When Co₂NiPd₃ [P3m1, No. 156] is calculated with EAM (force field), the cell volume per atom is 13.2 Å3/atom. We ran r2SCAN on NaBrF₆ [R-3m, No. 166] and found that its cell volume per atom is 13.2 Å3/atom. When niobium digermanide (NbGe₂) [Pnma, No. 62] is calculated with HSE06, the cell volume per atom is 16.8 Å3/atom. When Cd3Hg5S4Se4 [P3m1] is calculated with r2SCAN, the cell volume per atom is 27.5 Å3/atom. When CaGa₂AsPO₇ [R3, No. 146] is calculated with SevenNet-0+D3(BJ) (machine-learned potential), the cell volume per atom is 15.0 Å3/atom. We ran PET-OMat-S+D3(BJ) (machine-learned potential) on As₄Se₅ [P2₁/m, No. 11] and found that its cell volume per atom is 26.9 Å3/atom. We ran PBEsol on CsCrSO₆ [P312, No. 149] (↑↑ spin arrangement) and found that its cell volume per atom is 14.3 Å3/atom. When Ti₃NbMn₄ [Fmmm, No. 69] is calculated with SevenNet-0 (machine-learned potential), the cell volume per atom is 13.6 Å3/atom.